| Crystal | Space group | Method | Remark | Result |
|---|---|---|---|---|
| vacancy-ordered double perovskite rubidium hexachlorozirconate | - | rMGGAC | - | calculated energy gap 4.4 eV |
| CuRh$_{2}$Zr | P4/mmm | SCAN | doubtful: it includes the strain energy of another functional's geometry | formation enthalpy -0.7 eV atom⁻¹ |